Simulation summary

Formula & Space group & System & Functional & Calculated Eg^dir [eV] \\
\hline
Li₃NaSe₄Zr & P4̄3m & - & r2SCAN0 & 4.976 \\
GaN₃Sc₂ & Immm & lattice parameters set to Sc₂AlN₃ values & HSEsol & 2.751 \\
NaSbSr & F4̄3m & - & WC & 1.510 \\
K4InI3Br2 & C2/m & - & WC & 2.717 \\
AgC₂Rb & P4/mmm & - & HSE06 & 3.876 \\
BaRbSb & F4̄3m & - & SCAN0 & 2.558 \\
Cl₆Cs₂MgPb & Fm3̄m & - & HSE06 & 5.094 \\
Ba2Ca2P2O & I4/mmm & on the lattice of Ba2Sr2P2O & PBE0 & 2.073 \\